Task: estimate the HSE06 result for Mg$_{2}$PbSnSe$_{4}$ (P2/m, No. 10).
Answer: V/N 24.5 A^3/atom

Task: estimate the r2SCAN result for NaLi2Se9 (Imm2).
Answer: V/N 24.6 A^3/atom

Task: estimate the r²SCAN+SOC result for sulvanite-type Cu$_{3}$NbTe$_{4}$.
Answer: V/N 26.5 A^3/atom

Task: estimate the rigid-ion Morse (force field) result for Ba$_{3}$NiO$_{4}$ (R$\bar{3}$c, No. 167) (+1.2% [11$\bar{2}$0] uniaxial strain).
Answer: V/N 19.0 A^3/atom